Calculated properties

Crystal, Case, Method, Remark, net Ir growth per cycle at 100 °C [atoms/nm²]
"thermal ALD of Ir on Ir(111) from Ir(CH2CHCH2)(CO)3, then H2", "doses: 10 Pa for 2 s then 100 Pa for 10 s, with 5 s purges", a mean-field microkinetic model on optB88-vdW//rev-vdW-DF2 (worse than guessing on published processes), "this model missed its lab check; the model has no sink for the precursor's carbon, so any that stays limits growth; unlimited, CVD-like growth from an endless supply of gas, with solid C favoured; not yet steady", 2.2